Computed values

Q: What does r²SCAN give for rhodium at a substitutional site (RhGe) in germanium-I (net charge -1 e) (remark: rough, as its electronic state depends on the k-points)?
A: The on-site force constant of Rh (softest direction) is 13.2 eV/Å², the on-site force constant of Rh (intermediate direction) is 13.4 eV/Å² and the on-site force constant of Rh (stiffest direction) is 19.1 eV/Å².